Task: estimate the r2SCAN result for TaTiRu2 in P4/mmm, no. 123.
Answer: V/N 15.1 Å³/atom

Task: estimate the r2SCAN result for Cd2Zn5S4Se3 in R3m.
Answer: V/N 22.5 Å³/atom